First-principles data

Formula, Space group, Case, Functional, Remark, Result
wurtzite gallium nitride, "P63mc, #186", "Rh_i defect, total spin moment of 0 μB in the +3 charge state and 1 μB in the +2 charge state", hybrid DFT (HSE06), such energies were too low in their lab check, vertical emission energy if radiative (electron capture at charge +3) 1.41 eV; vertical photoionization energy (electron release from charge +2) 3.06 eV; vertical emission energy if radiative (hole capture at charge +2) 0.15 eV; vertical photoionization energy (hole release from charge +3) 1.80 eV
monoclinic hafnia, -, "P_O defect, O sublattice position coordinated by 4 Hf atoms, mean separation 2.20 Å, total spin magnetization 0 μB (charge state +5), 1 μB (charge state +4), metastable state of the +5 defect", HISS, it has rearranged away from the named sites; one charge is never the lowest (negative U); an unsure charge correction; the host also self-traps holes; such values missed their lab check, vertical emission energy if radiative (hole capture at charge +4) 0.39 eV; vertical photoionization energy (hole release from charge +5) 5.32 eV
monoclinic gallium(III) oxide, -, "As_O defect, O sublattice position coordinated by 3 Ga atoms, mean separation 1.91 Å, total spin magnetization 1 μB (charge state +2), 0 μB (charge state +1), metastable state of the +1 defect", DFT (r2SCAN), one charge is never the lowest (negative U); the host also self-traps holes; such energies were too low in their lab check, vertical emission energy if radiative (hole capture at charge +1) 0.41 eV; vertical photoionization energy (hole release from charge +2) 2.43 eV
sapphire (aluminum oxide), -, "Co_i defect, overall spin moment 2 μB when the defect charge is +3, 3 μB when it is +2, metastable arrangement when it is +3", hybrid DFT (HSE06), a lower electronic state was found; such energies were too low in their lab check, vertical emission energy if radiative (electron capture at charge +3) 5.63 eV; vertical photoionization energy (hole release from charge +3) 2.49 eV
2H-aluminum nitride, -, "Si_N defect, overall spin moment 0 μB when the defect charge is +5, 1 μB when it is +4, metastable arrangement when it is +4", DD-r2SCAN, the same atoms are lower as another defect; it has rearranged away from the named sites; one charge is never the lowest (negative U); an unsure charge correction; such values missed their lab check, vertical emission energy if radiative (electron capture at charge +5) 2.64 eV; vertical photoionization energy (electron release from charge +4) 6.39 eV; vertical emission energy if radiative (hole capture at charge +4) 0.26 eV; vertical photoionization energy (hole release from charge +5) 4.01 eV
zinc-blende Si0.5Ge0.5, -, "Re_Si defect, ordered compound, not a random alloy, M_tot(q = +1) = 2 μB, M_tot(q = 0) = 1 μB", hybrid DFT (HSE06), such energies were too low in their lab check, vertical emission energy if radiative (electron capture at charge +1) 1.00 eV; vertical photoionization energy (hole release from charge +1) 0.09 eV
alpha-quartz SiO2, P3221, "As on O's site, net spin 1 μB at charge +2 and 0 μB at charge +1, in a metastable form at charge +1", DD-r2SCAN, it has rearranged away from the named sites; a lower electronic state was found; a lower state was found; such values missed their lab check, vertical emission energy if radiative (electron capture at charge +2) 4.59 eV; vertical photoionization energy (electron release from charge +1) 6.68 eV; vertical emission energy if radiative (hole capture at charge +1) 3.90 eV; vertical photoionization energy (hole release from charge +2) 5.99 eV
germanium-I, -, "Fe_Ge defect, overall spin moment 2 μB when the defect charge is 0, 3 μB when it is -1, metastable arrangement when it is -1", hybrid DFT (HSE06), the spin is unsure; may be a broken-symmetry spin state; depends on the cell's size; such energies were too low in their lab check, vertical emission energy if radiative (electron capture at charge 0) 0.60 eV; vertical photoionization energy (electron release from charge -1) 0.67 eV; vertical emission energy if radiative (hole capture at charge -1) 0.12 eV; vertical photoionization energy (hole release from charge 0) 0.19 eV